S at an O vacancy near the interface of SiO<sub>2</sub> with the polar faces of 4H-SiC, 0.9 Å into the amorphous SiO2 from interface 1, the Si face, (0001), of 4H-SiC against SiO2
functional: hybrid DFT (HSE06)
remark: one site in one model; this method missed its lab check
isotropic HFCC (33S) of the atom with the largest spin population, charge state +1: 30.1 MHz